Computed values

We ran r2SCAN+U on F3Mn8O13 in P1, No. 1 and found that its mean Bader charge on manganese atoms is 1.99 e, its mean Bader charge on oxygen atoms is -1.05 e and its mean Bader charge on fluorine atoms is -0.74 e.